Crystal, Case, Functional, Remark, Longitudinal force constant ΦL(Au–As) for the 4 As atoms nearest to Au [eV/Å²]
InAs, "Au-on-In substitution, neutral defect with 2 unpaired electrons", GGA-PBEsol, "from a small supercell, whose images affect the defect strongly; the host's gap nearly or wholly closes in this functional", 4.3